We ran r²SCAN on La migration by the vacancy mechanism in cubic Sc2O3 (Ia-3) (path: the lowest for long-range travel, on Sc's site, paired with a vacancy of Sc, charge -3) (remark: a rival form or path lies close; it may have changed its form; not checked against measurements) and found that its activation energy for migration in the most favorable orientation, (001) biaxial strain of +2% is 2.802 eV.